Task: estimate the PBEsol result for PbAgN (P6_3mc) (remark: doubtful).
Answer: density of states within about 0.2 eV of the Fermi energy 0.126 states/eV per atom

Q: What does LDA give for FeCrB8 (C2/m) (remark: doubtful)?
A: The density of states within about 0.2 eV of the Fermi energy is 0.117 states/eV per atom.

Task: estimate the AM05 result for PtZrHfSe6 (P3m1).
Answer: density of states within about 0.2 eV of the Fermi energy 0.141 states/eV per atom

Q: What does LDA give for Ni3Ru3ZrSc (P-4m2) (at 7.5 gigapascals)?
A: The density of states within about 0.2 eV of the Fermi energy is 0.944 states/eV per atom.